{"formula": "bare NiSi(010), in the setting Pnma, whose b is the shortest axis", "case": "I atom (in HfI2; bonded to Hf, and to Ni of the surface; one of 2 alike) of reacted HfI4 (split into HfI2 (on Ni and Si), I (on Ni) and I (on Si)), coverage 0.89 per nm²", "xc": "RPBE ΔSCF on r2SCAN+rVV10 geometries", "remark": "not checked against measurements; the thin slab distorts; the surface is metastable, as it has a lower form; other products may be lower", "core-level I 3d5/2 binding-energy shift (relative to I bonded to Hf in gaseous HfI4, after adding the adsorbate-free surface's work function) [eV]": -2.29}